Relaxed structures from a DFT study of the reaction Si-N-H* + BCl3 → Si-N-BCl2* + HCl (next cycle's ligand exchange; following N-H* + SiCl4 → N-SiCl3* + HCl and then N-SiCl3* + NH3 → N-SiCl2(NH2)* + HCl and then N-SiCl2(NH2)* + NH3 → N-SiCl(NH2)2* + HCl and then N-SiCl(NH2)2* + NH3 → N-Si(NH2)3* + HCl; the grafted Si is bonded to one NH of the surface) on β-Si3N4(0001) with 6.0 NH2 and 6.0 NH per nm²

They can include metastable forms, forms that only their symmetry keeps from distorting, and reference structures, such as a clean host or a free molecule. Many lattices were held, and may come from another functional. Learned potentials proposed many of the starting structures, and made any amorphous part.

A slab (1 B, 3 Cl, 50 H, 72 N and 46 Si atoms), relaxed in r2SCAN+rVV10 with the first 60 atoms held:
172
Lattice="13.1581 0 0 -6.5791 11.3953 0 0 0 25" pbc="T T F"
H 10.907 0.976 6
H 6.859 1.361 6
H 1.971 1.461 6
H 4.328 4.775 6
H 0.28 5.159 6
H 8.55 5.26 6
H -2.251 8.573 6
H 6.859 8.958 6
H 1.971 9.058 6
H 4.546 1.866 6.36
H -0.657 2.727 6.36
H 9.268 3.005 6.359
H -2.033 5.664 6.36
H 5.922 6.525 6.36
H 2.69 6.803 6.359
H 4.546 9.463 6.36
H -0.657 10.323 6.36
H -3.89 10.602 6.359
N 8.772 0 7.197
Si 10.487 0.212 7.197
Si 7.731 1.378 7.197
Si 1.52 2.207 7.197
N -0.203 2.392 7.197
N 4.609 2.426 7.197
N 8.752 2.779 7.197
N 2.193 3.798 7.197
Si 3.908 4.011 7.197
Si 1.152 5.177 7.197
Si 8.099 6.006 7.197
N -1.97 6.225 7.197
N 6.376 6.19 7.197
N 2.173 6.577 7.197
N -4.386 7.597 7.197
Si -2.672 7.809 7.197
Si 7.731 8.975 7.197
Si 1.52 9.804 7.197
N -0.203 9.989 7.197
N 4.609 10.023 7.197
N -4.406 10.375 7.197
N 4.386 0 8.649
N 10.985 1.02 8.649
N 1.97 1.372 8.649
N 6.782 1.406 8.649
Si 5.059 1.591 8.649
Si -1.152 2.42 8.649
Si 9.251 3.586 8.649
N -2.193 3.798 8.649
N 4.406 4.818 8.649
N 0.203 5.205 8.649
N 8.549 5.171 8.649
Si -1.52 5.39 8.649
Si 5.427 6.218 8.649
Si 2.672 7.384 8.649
N 4.386 7.597 8.649
N -2.173 8.617 8.649
N 1.97 8.969 8.649
N 6.782 9.003 8.649
Si 5.059 9.188 8.649
Si -1.152 10.017 8.649
Si -3.908 11.183 8.649
N 8.772 -0.001 10.138
Si 10.494 0.201 10.107
Si 7.737 1.39 10.104
Si 1.503 2.208 10.102
N -0.221 2.391 10.096
N 4.617 2.414 10.092
N 8.76 2.792 10.095
N 2.193 3.799 10.133
Si 3.914 3.999 10.102
Si 1.16 5.19 10.102
Si 8.087 6.009 10.101
N -1.96 6.212 10.095
N 6.362 6.188 10.093
N 2.183 6.59 10.093
N -4.384 7.598 10.131
Si -2.663 7.798 10.103
Si 7.739 8.987 10.102
Si 1.505 9.803 10.103
N -0.219 9.991 10.092
N 4.617 10.009 10.095
N -4.401 10.39 10.093
Si 9.252 3.607 11.549
Si -1.168 10.012 11.548
N 4.38 0.003 11.636
N 10.992 0.996 11.565
N 1.944 1.375 11.556
N 6.795 1.428 11.562
Si 5.072 1.587 11.551
Si -1.165 2.403 11.559
N -2.189 3.8 11.647
N 4.418 4.794 11.557
N 0.219 5.226 11.558
N 8.537 5.179 11.555
Si -1.501 5.388 11.557
Si 5.42 6.203 11.555
Si 2.673 7.401 11.551
N 4.39 7.594 11.642
N -2.163 8.6 11.557
N 1.943 8.97 11.559
N 6.798 9.013 11.557
Si 5.079 9.181 11.552
Si -3.918 11.2 11.554
N -0.157 2.432 12.941
N 4.542 2.435 12.937
N 8.765 2.728 12.93
N 6.428 6.222 12.933
N -2.015 6.253 12.938
N 2.206 6.504 12.935
N 4.564 10.045 12.929
N -0.159 10.059 12.92
N -4.402 10.322 12.936
Si 10.484 0.219 13.042
Si 7.728 1.371 13.023
Si 1.536 2.208 13.022
Si 3.901 4.018 13.021
Si 1.151 5.158 13.018
Si 8.122 6.011 13.02
Si -2.675 7.829 13.025
Si 7.726 8.961 13.021
Si 1.531 9.817 13.02
N 8.776 0.007 13.202
N 2.195 3.796 13.183
N -4.38 7.6 13.188
H 4.069 1.803 13.589
H 9.483 2.78 13.646
H -0.481 3.136 13.607
H -2.428 5.62 13.624
H 3 6.392 13.573
H 6.083 6.894 13.62
H -3.646 10.284 13.621
H -0.528 10.704 13.617
H 4.239 9.418 13.662
H 1.882 7.898 14.182
N 2.108 1.375 14.419
N 6.734 1.366 14.442
H 5.937 1.993 14.376
N 4.346 4.932 14.411
N 0.15 5.099 14.423
N 8.671 5.174 14.431
N -2.225 8.732 14.425
N 1.961 8.897 14.397
N 6.725 8.904 14.432
N 11.011 0.955 14.499
H 11.932 1.372 14.514
H 1.799 0.425 14.571
H 8.29 4.252 14.601
H 5.324 5.142 14.553
H -0.527 5.836 14.567
H -1.245 8.933 14.574
H 6.099 9.685 14.584
H 10.374 1.421 15.13
H 7.258 1.606 15.279
H 2.108 1.91 15.277
H 3.887 4.682 15.277
H 0.617 4.834 15.28
H 8.638 5.735 15.273
H -2.683 8.461 15.285
H 7.232 8.68 15.28
H 0.543 10.946 15.623
Si 2.192 9.243 16.046
H 4.024 10.75 16.136
N 0.96 10.477 16.433
H 1.278 7.13 16.556
N 3.677 9.896 16.568
H 4.437 9.238 16.681
N 2.01 7.755 16.864
H 8.578 0.678 16.98
Cl 8.997 1.906 17.184
Cl 5.251 0.147 17.547
B 0.181 10.614 17.586
H 2.089 7.732 17.869
Cl 0.668 9.923 19.135

A slab (1 B, 3 Cl, 50 H, 72 N and 46 Si atoms), relaxed in r2SCAN+rVV10 with the first 60 atoms held:
172
Lattice="13.1581 0 0 -6.5791 11.3953 0 0 0 25" pbc="T T F"
H 10.907 0.976 6
H 6.859 1.361 6
H 1.971 1.461 6
H 4.328 4.775 6
H 0.28 5.159 6
H 8.55 5.26 6
H -2.251 8.573 6
H 6.859 8.958 6
H 1.971 9.058 6
H 4.546 1.866 6.36
H -0.657 2.727 6.36
H 9.268 3.005 6.359
H -2.033 5.664 6.36
H 5.922 6.525 6.36
H 2.69 6.803 6.359
H 4.546 9.463 6.36
H -0.657 10.323 6.36
H -3.89 10.602 6.359
N 8.772 0 7.197
Si 10.487 0.212 7.197
Si 7.731 1.378 7.197
Si 1.52 2.207 7.197
N -0.203 2.392 7.197
N 4.609 2.426 7.197
N 8.752 2.779 7.197
N 2.193 3.798 7.197
Si 3.908 4.011 7.197
Si 1.152 5.177 7.197
Si 8.099 6.006 7.197
N -1.97 6.225 7.197
N 6.376 6.19 7.197
N 2.173 6.577 7.197
N -4.386 7.597 7.197
Si -2.672 7.809 7.197
Si 7.731 8.975 7.197
Si 1.52 9.804 7.197
N -0.203 9.989 7.197
N 4.609 10.023 7.197
N -4.406 10.375 7.197
N 4.386 0 8.649
N 10.985 1.02 8.649
N 1.97 1.372 8.649
N 6.782 1.406 8.649
Si 5.059 1.591 8.649
Si -1.152 2.42 8.649
Si 9.251 3.586 8.649
N -2.193 3.798 8.649
N 4.406 4.818 8.649
N 0.203 5.205 8.649
N 8.549 5.171 8.649
Si -1.52 5.39 8.649
Si 5.427 6.218 8.649
Si 2.672 7.384 8.649
N 4.386 7.597 8.649
N -2.173 8.617 8.649
N 1.97 8.969 8.649
N 6.782 9.003 8.649
Si 5.059 9.188 8.649
Si -1.152 10.017 8.649
Si -3.908 11.183 8.649
Si 10.489 0.201 10.098
Si 7.734 1.387 10.103
Si 1.505 2.209 10.101
N -0.219 2.393 10.094
N 4.616 2.414 10.092
N 8.759 2.789 10.098
N 2.193 3.799 10.131
Si 3.913 3.999 10.101
Si 1.161 5.19 10.102
Si 8.088 6.009 10.101
N -1.959 6.214 10.094
N 6.361 6.189 10.094
N 2.184 6.592 10.097
N -4.384 7.598 10.127
Si -2.664 7.798 10.102
Si 7.738 8.986 10.101
Si 1.505 9.802 10.104
N -0.22 9.989 10.094
N 4.617 10.01 10.099
N -4.403 10.39 10.093
N 2.19 11.393 10.127
N 10.981 1.011 11.544
Si 9.257 3.609 11.547
N 4.376 0.001 11.638
N 1.944 1.377 11.556
N 6.788 1.419 11.558
Si 5.067 1.586 11.55
Si -1.163 2.409 11.554
N -2.186 3.805 11.64
N 4.414 4.798 11.557
N 0.221 5.222 11.556
N 8.544 5.182 11.554
Si -1.497 5.389 11.553
Si 5.419 6.204 11.556
Si 2.671 7.401 11.56
N -2.165 8.6 11.555
N 1.949 8.973 11.564
N 6.799 9.006 11.557
Si 5.081 9.185 11.56
Si -1.17 10.012 11.55
Si -3.922 11.199 11.554
N 4.39 7.598 11.657
N -0.164 2.417 12.937
N 4.534 2.434 12.937
N 8.757 2.732 12.921
N 6.429 6.206 12.935
N -2.006 6.254 12.935
N 2.184 6.516 12.942
N -0.162 10.043 12.924
N 4.592 10.07 12.938
N -4.409 10.322 12.937
Si 10.48 0.232 13.009
Si 7.722 1.378 13.02
Si 1.527 2.208 13.021
Si 3.893 4.021 13.018
Si 1.142 5.157 13.024
Si 8.123 6.007 13.019
Si -2.672 7.825 13.02
Si 7.728 8.954 13.021
Si 1.528 9.822 13.021
N 8.774 0.011 13.147
N 2.19 3.795 13.18
N -4.374 7.593 13.176
H 4.04 1.804 13.577
H -0.512 3.064 13.645
H -2.374 5.615 13.638
H 2.953 6.439 13.611
H 6.094 6.886 13.62
H -3.652 10.284 13.621
H 4.338 9.466 13.716
H -0.528 10.656 13.651
H 9.23 3.046 13.759
H 5.9 1.918 14.34
H 1.674 7.952 14.314
N 2.101 1.376 14.42
N 4.346 4.923 14.422
N 0.146 5.101 14.432
N 8.65 5.175 14.447
N -2.231 8.724 14.425
N 6.753 8.847 14.44
N 10.98 0.91 14.523
N 6.756 1.381 14.453
H 5.335 5.11 14.532
N 1.905 8.938 14.456
H 1.802 0.422 14.564
H 11.987 0.939 14.645
H -0.491 5.872 14.577
H -1.251 8.912 14.589
H 8.13 4.361 14.749
H 6.083 9.562 14.687
H 10.617 1.813 14.809
H 8.799 5.784 15.242
H 7.234 1.741 15.278
H 2.075 1.908 15.28
H 3.955 4.555 15.281
H 0.65 4.893 15.286
H -2.705 8.458 15.278
H 7.254 8.53 15.259
H 9.736 0.081 15.638
H 1.517 11.371 15.553
H 4.52 8.142 16.045
Si 2.455 9.289 16.022
N 2.312 11.098 16.143
N 4.135 9.061 16.225
Cl 8.958 2.32 17.031
H 4.568 9.481 17.038
N 1.53 8.418 17.148
H 0.526 8.534 17.152
B 8.749 0.486 17.483
H 1.866 8.389 18.101
Cl 7.07 0.215 18.18
Cl 3.512 11.36 18.638

A slab (1 B, 3 Cl, 50 H, 72 N and 46 Si atoms), relaxed in r2SCAN+rVV10 with the first 60 atoms held:
172
Lattice="13.1581 0 0 -6.5791 11.3953 0 0 0 25" pbc="T T F"
H 10.907 0.976 6
H 6.859 1.361 6
H 1.971 1.461 6
H 4.328 4.775 6
H 0.28 5.159 6
H 8.55 5.26 6
H -2.251 8.573 6
H 6.859 8.958 6
H 1.971 9.058 6
H 4.546 1.866 6.36
H -0.657 2.727 6.36
H 9.268 3.005 6.359
H -2.033 5.664 6.36
H 5.922 6.525 6.36
H 2.69 6.803 6.359
H 4.546 9.463 6.36
H -0.657 10.323 6.36
H -3.89 10.602 6.359
N 8.772 0 7.197
Si 10.487 0.212 7.197
Si 7.731 1.378 7.197
Si 1.52 2.207 7.197
N -0.203 2.392 7.197
N 4.609 2.426 7.197
N 8.752 2.779 7.197
N 2.193 3.798 7.197
Si 3.908 4.011 7.197
Si 1.152 5.177 7.197
Si 8.099 6.006 7.197
N -1.97 6.225 7.197
N 6.376 6.19 7.197
N 2.173 6.577 7.197
N -4.386 7.597 7.197
Si -2.672 7.809 7.197
Si 7.731 8.975 7.197
Si 1.52 9.804 7.197
N -0.203 9.989 7.197
N 4.609 10.023 7.197
N -4.406 10.375 7.197
N 4.386 0 8.649
N 10.985 1.02 8.649
N 1.97 1.372 8.649
N 6.782 1.406 8.649
Si 5.059 1.591 8.649
Si -1.152 2.42 8.649
Si 9.251 3.586 8.649
N -2.193 3.798 8.649
N 4.406 4.818 8.649
N 0.203 5.205 8.649
N 8.549 5.171 8.649
Si -1.52 5.39 8.649
Si 5.427 6.218 8.649
Si 2.672 7.384 8.649
N 4.386 7.597 8.649
N -2.173 8.617 8.649
N 1.97 8.969 8.649
N 6.782 9.003 8.649
Si 5.059 9.188 8.649
Si -1.152 10.017 8.649
Si -3.908 11.183 8.649
N 8.771 0 10.136
Si 10.493 0.202 10.105
Si 7.737 1.391 10.105
Si 1.502 2.21 10.1
N -0.221 2.394 10.094
N 4.617 2.414 10.092
N 8.759 2.793 10.099
N 2.192 3.8 10.134
Si 3.913 3.999 10.102
Si 1.159 5.192 10.103
Si 8.088 6.007 10.105
N -1.958 6.213 10.094
N 6.362 6.188 10.094
N 2.183 6.593 10.098
N -4.383 7.597 10.127
Si -2.663 7.797 10.1
Si 7.74 8.984 10.099
Si 1.506 9.805 10.102
N -0.218 9.99 10.092
N 4.614 10.009 10.093
N -4.403 10.39 10.092
Si 5.071 1.585 11.55
Si 5.079 9.178 11.547
Si -1.172 10.012 11.545
N 4.377 0.002 11.636
N 10.991 1.001 11.558
N 1.944 1.379 11.554
N 6.792 1.42 11.562
Si -1.168 2.408 11.555
Si 9.25 3.609 11.558
N -2.19 3.804 11.643
N 4.415 4.795 11.558
N 0.221 5.232 11.561
N 8.537 5.182 11.56
Si -1.501 5.39 11.556
Si 5.422 6.201 11.557
Si 2.672 7.402 11.558
N 4.39 7.591 11.646
N -2.166 8.601 11.553
N 1.946 8.974 11.563
N 6.797 9.008 11.551
Si -3.921 11.201 11.552
N -0.157 2.441 12.931
N 4.53 2.429 12.936
N 8.752 2.735 12.935
N 6.426 6.21 12.939
N -2.012 6.254 12.938
N 4.569 10.049 12.915
N -0.159 10.056 12.917
N -4.407 10.323 12.933
Si 10.496 0.228 13.041
Si 7.728 1.376 13.026
Si 1.532 2.218 13.014
Si 3.901 4.019 13.02
Si 1.147 5.167 13.025
Si 8.12 6.001 13.035
N 2.192 6.527 12.954
Si -2.681 7.825 13.015
Si 7.726 8.957 13.013
Si 1.531 9.835 13.011
N 8.785 0.013 13.193
N 2.195 3.805 13.182
N -4.385 7.598 13.178
H 4.028 1.802 13.573
H -0.495 3.125 13.611
H -2.446 5.619 13.612
H 2.985 6.414 13.593
H 6.069 6.859 13.639
H -3.647 10.276 13.614
H -0.543 10.659 13.64
H 9.369 2.868 13.732
H 4.332 9.432 13.686
H 5.878 1.869 14.326
H 1.796 7.948 14.302
N 2.097 1.379 14.414
N 4.35 4.921 14.423
N 0.146 5.099 14.425
N 8.695 5.214 14.449
N -2.235 8.73 14.416
N 6.729 8.919 14.433
H 1.79 0.424 14.539
N 11.059 0.913 14.505
H 11.997 1.294 14.472
N 6.751 1.365 14.465
N 1.904 8.955 14.451
H 5.338 5.087 14.565
H -0.557 5.81 14.567
H -1.251 8.904 14.576
H 6.167 9.746 14.596
H 8.409 4.295 14.758
H 10.455 1.496 15.088
H 7.273 1.869 15.196
H 2.026 1.903 15.277
H 3.916 4.59 15.276
H 0.59 4.81 15.286
H 8.834 5.812 15.252
H -2.693 8.444 15.271
H 7.251 8.677 15.268
H 0.801 11.302 15.562
H 4.298 10.797 15.929
Si 2.382 9.447 15.991
H 4.661 9.241 16.448
N 3.943 9.951 16.387
N 1.404 10.993 16.363
H 8.594 0.474 16.52
Cl 9.024 2.412 16.553
H 1.196 7.561 16.887
N 1.885 8.264 17.1
Cl -1.1 10.321 17.343
B 0.575 10.762 17.559
H 2.287 8.161 18.018
Cl 1.238 11.019 19.139

A slab (1 B, 3 Cl, 50 H, 72 N and 46 Si atoms), relaxed in r2SCAN+rVV10 with the first 60 atoms held:
172
Lattice="13.1581 0 0 -6.5791 11.3953 0 0 0 25" pbc="T T F"
H 10.907 0.976 6
H 6.859 1.361 6
H 1.971 1.461 6
H 4.328 4.775 6
H 0.28 5.159 6
H 8.55 5.26 6
H -2.251 8.573 6
H 6.859 8.958 6
H 1.971 9.058 6
H 4.546 1.866 6.36
H -0.657 2.727 6.36
H 9.268 3.005 6.359
H -2.033 5.664 6.36
H 5.922 6.525 6.36
H 2.69 6.803 6.359
H 4.546 9.463 6.36
H -0.657 10.323 6.36
H -3.89 10.602 6.359
N 8.772 0 7.197
Si 10.487 0.212 7.197
Si 7.731 1.378 7.197
Si 1.52 2.207 7.197
N -0.203 2.392 7.197
N 4.609 2.426 7.197
N 8.752 2.779 7.197
N 2.193 3.798 7.197
Si 3.908 4.011 7.197
Si 1.152 5.177 7.197
Si 8.099 6.006 7.197
N -1.97 6.225 7.197
N 6.376 6.19 7.197
N 2.173 6.577 7.197
N -4.386 7.597 7.197
Si -2.672 7.809 7.197
Si 7.731 8.975 7.197
Si 1.52 9.804 7.197
N -0.203 9.989 7.197
N 4.609 10.023 7.197
N -4.406 10.375 7.197
N 4.386 0 8.649
N 10.985 1.02 8.649
N 1.97 1.372 8.649
N 6.782 1.406 8.649
Si 5.059 1.591 8.649
Si -1.152 2.42 8.649
Si 9.251 3.586 8.649
N -2.193 3.798 8.649
N 4.406 4.818 8.649
N 0.203 5.205 8.649
N 8.549 5.171 8.649
Si -1.52 5.39 8.649
Si 5.427 6.218 8.649
Si 2.672 7.384 8.649
N 4.386 7.597 8.649
N -2.173 8.617 8.649
N 1.97 8.969 8.649
N 6.782 9.003 8.649
Si 5.059 9.188 8.649
Si -1.152 10.017 8.649
Si -3.908 11.183 8.649
Si 10.489 0.201 10.098
Si 7.734 1.387 10.103
Si 1.505 2.209 10.102
N -0.219 2.393 10.093
N 4.616 2.414 10.092
N 8.76 2.789 10.097
N 2.193 3.799 10.131
Si 3.913 3.999 10.101
Si 1.161 5.19 10.102
Si 8.088 6.009 10.102
N -1.959 6.214 10.093
N 6.361 6.189 10.094
N 2.184 6.593 10.097
N -4.384 7.598 10.127
Si -2.664 7.798 10.102
Si 7.738 8.986 10.102
Si 1.505 9.802 10.104
N -0.22 9.99 10.094
N 4.617 10.009 10.098
N -4.403 10.39 10.093
N 2.19 11.393 10.127
N 10.983 1.009 11.545
Si 9.257 3.609 11.547
N 4.376 0.001 11.638
N 1.944 1.376 11.556
N 6.788 1.42 11.559
Si 5.067 1.586 11.55
Si -1.163 2.409 11.554
N -2.185 3.804 11.639
N 4.413 4.798 11.557
N 0.221 5.223 11.556
N 8.544 5.182 11.553
Si -1.497 5.388 11.552
Si 5.419 6.204 11.556
Si 2.67 7.401 11.56
N -2.165 8.6 11.555
N 1.948 8.973 11.565
N 6.799 9.007 11.558
Si 5.081 9.184 11.559
Si -1.17 10.012 11.55
Si -3.922 11.199 11.555
N 4.39 7.597 11.656
N -0.163 2.417 12.937
N 4.534 2.433 12.937
N 8.759 2.732 12.921
N 6.428 6.206 12.935
N -2.008 6.252 12.933
N 2.184 6.516 12.942
N -0.162 10.046 12.924
N 4.587 10.067 12.937
N -4.409 10.32 12.938
Si 10.48 0.232 13.009
Si 7.723 1.38 13.021
Si 1.528 2.207 13.022
Si 3.894 4.02 13.018
Si 1.142 5.157 13.023
Si 8.122 6.007 13.019
Si -2.672 7.824 13.019
Si 7.727 8.954 13.023
Si 1.527 9.824 13.021
N 8.774 0.013 13.149
N 2.19 3.796 13.18
N -4.375 7.593 13.177
H 4.041 1.804 13.577
H -0.512 3.064 13.645
H -2.376 5.613 13.636
H 2.955 6.436 13.61
H 6.092 6.884 13.621
H -3.653 10.283 13.623
H -0.528 10.66 13.65
H 4.322 9.46 13.709
H 9.236 3.043 13.758
H 5.902 1.924 14.342
H 1.674 7.954 14.312
N 2.103 1.377 14.42
N 4.346 4.921 14.424
N 0.145 5.101 14.431
N 8.65 5.175 14.447
N -2.225 8.719 14.425
N 6.748 8.849 14.439
N 10.986 0.905 14.523
N 6.757 1.385 14.454
H 5.335 5.104 14.538
N 1.904 8.94 14.456
H 1.805 0.422 14.567
H 11.994 0.938 14.638
H -0.492 5.873 14.576
H -1.243 8.911 14.573
H 8.134 4.358 14.747
H 6.076 9.566 14.676
H 10.618 1.801 14.821
H 8.796 5.783 15.243
H 7.236 1.743 15.279
H 2.085 1.909 15.28
H 3.952 4.55 15.28
H 0.647 4.891 15.285
H -2.674 8.423 15.283
H 7.249 8.546 15.264
H 9.746 0.071 15.639
H 1.526 11.38 15.553
Si 2.436 9.287 16.03
H 4.487 8.114 16.05
N 2.318 11.1 16.145
N 4.107 9.029 16.252
Cl 8.987 2.327 17.015
N 1.474 8.443 17.145
H 0.473 8.593 17.135
H 4.541 9.43 17.074
B 8.764 0.496 17.481
H 1.793 8.412 18.104
Cl 7.084 0.247 18.184
Cl 3.524 11.365 18.636

A slab (1 B, 3 Cl, 50 H, 72 N and 46 Si atoms), relaxed in r2SCAN+rVV10 with the first 60 atoms held:
172
Lattice="13.1581 0 0 -6.5791 11.3953 0 0 0 25" pbc="T T F"
H 10.907 0.976 6
H 6.859 1.361 6
H 1.971 1.461 6
H 4.328 4.775 6
H 0.28 5.159 6
H 8.55 5.26 6
H -2.251 8.573 6
H 6.859 8.958 6
H 1.971 9.058 6
H 4.546 1.866 6.36
H -0.657 2.727 6.36
H 9.268 3.005 6.359
H -2.033 5.664 6.36
H 5.922 6.525 6.36
H 2.69 6.803 6.359
H 4.546 9.463 6.36
H -0.657 10.323 6.36
H -3.89 10.602 6.359
N 8.772 0 7.197
Si 10.487 0.212 7.197
Si 7.731 1.378 7.197
Si 1.52 2.207 7.197
N -0.203 2.392 7.197
N 4.609 2.426 7.197
N 8.752 2.779 7.197
N 2.193 3.798 7.197
Si 3.908 4.011 7.197
Si 1.152 5.177 7.197
Si 8.099 6.006 7.197
N -1.97 6.225 7.197
N 6.376 6.19 7.197
N 2.173 6.577 7.197
N -4.386 7.597 7.197
Si -2.672 7.809 7.197
Si 7.731 8.975 7.197
Si 1.52 9.804 7.197
N -0.203 9.989 7.197
N 4.609 10.023 7.197
N -4.406 10.375 7.197
N 4.386 0 8.649
N 10.985 1.02 8.649
N 1.97 1.372 8.649
N 6.782 1.406 8.649
Si 5.059 1.591 8.649
Si -1.152 2.42 8.649
Si 9.251 3.586 8.649
N -2.193 3.798 8.649
N 4.406 4.818 8.649
N 0.203 5.205 8.649
N 8.549 5.171 8.649
Si -1.52 5.39 8.649
Si 5.427 6.218 8.649
Si 2.672 7.384 8.649
N 4.386 7.597 8.649
N -2.173 8.617 8.649
N 1.97 8.969 8.649
N 6.782 9.003 8.649
Si 5.059 9.188 8.649
Si -1.152 10.017 8.649
Si -3.908 11.183 8.649
Si 10.49 0.202 10.1
Si 7.737 1.384 10.103
Si 1.505 2.206 10.103
N -0.22 2.393 10.095
N 4.62 2.412 10.099
N 8.757 2.79 10.094
N 2.193 3.798 10.13
Si 3.914 3.997 10.101
Si 1.158 5.187 10.101
Si 8.088 6.011 10.1
N -1.963 6.213 10.093
N 6.361 6.191 10.095
N 2.182 6.589 10.09
N -4.384 7.599 10.127
Si -2.663 7.8 10.103
Si 7.741 8.987 10.1
Si 1.504 9.801 10.105
N -0.22 9.986 10.097
N 4.618 10.011 10.092
N -4.398 10.39 10.095
N 2.193 11.391 10.129
N 10.981 1.012 11.549
Si 9.242 3.605 11.548
Si 2.671 7.401 11.544
Si 5.081 9.187 11.548
N 1.952 1.373 11.556
N 6.798 1.404 11.558
Si 5.081 1.584 11.562
Si -1.166 2.411 11.557
N 4.41 4.802 11.554
N 0.209 5.215 11.551
N 8.539 5.183 11.551
Si -1.511 5.388 11.555
Si 5.42 6.204 11.556
N -2.171 8.601 11.559
N 1.952 8.971 11.562
N 6.796 9.008 11.552
Si -1.159 10.004 11.564
Si -3.912 11.196 11.559
N 10.961 3.801 11.651
N 4.389 7.598 11.659
N -2.193 11.394 11.655
N -0.155 2.425 12.937
N 4.584 2.456 12.948
N 8.72 2.734 12.921
N 6.425 6.201 12.938
N -2.022 6.257 12.936
N 2.19 6.49 12.914
N -0.148 10.011 12.942
N 4.584 10.078 12.916
N -4.415 10.322 12.94
Si 10.473 0.239 13.019
Si 7.715 1.357 13.033
Si 1.54 2.201 13.023
Si 3.9 4.017 13.013
Si 1.137 5.14 13.01
Si 8.121 6.003 13.02
Si -2.688 7.829 13.024
Si 7.715 8.959 13.021
Si 1.547 9.811 13.037
N 8.776 0.002 13.181
N 2.196 3.789 13.17
N 8.763 7.597 13.184
H 2.988 6.362 13.536
H 4.174 1.824 13.637
H -0.482 3.11 13.621
H -2.403 5.62 13.636
H 4.277 9.448 13.648
H -3.658 10.277 13.625
H -0.504 10.663 13.642
H 9.305 2.956 13.717
H 6.073 6.833 13.655
H 1.756 7.884 14.119
N 2.108 1.383 14.429
N 4.318 4.937 14.43
N 0.149 5.097 14.424
N 8.672 5.163 14.434
N -2.259 8.731 14.428
N 2.005 8.849 14.389
N 6.699 8.945 14.438
N 11.001 0.945 14.502
N 6.76 1.283 14.458
H 11.958 1.281 14.5
H -0.496 5.868 14.546
H 1.816 0.429 14.586
H 5.308 5.079 14.599
H -1.28 8.91 14.605
H 6.242 9.831 14.63
H 6.096 2.012 14.669
H 8.153 4.327 14.67
H 10.409 1.627 14.957
H 8.676 5.771 15.246
H 7.226 0.929 15.283
H 2.079 1.926 15.283
H 3.891 4.572 15.278
H 0.672 4.946 15.279
H 3.896 6.857 15.315
H -2.748 8.462 15.272
H 7.183 8.616 15.268
H 4.839 8.171 15.445
H 3.585 10.992 15.8
N 4.073 7.671 15.928
Si 2.596 8.829 15.975
N 3.088 10.373 16.442
Cl 6.414 6.41 16.779
N 1.56 8.001 17.027
B 4.711 7.055 17.236
H 0.686 8.432 17.291
H 3.436 10.478 17.385
Cl 3.663 5.619 17.787
H 1.923 7.418 17.768
Cl 4.848 8.334 18.545
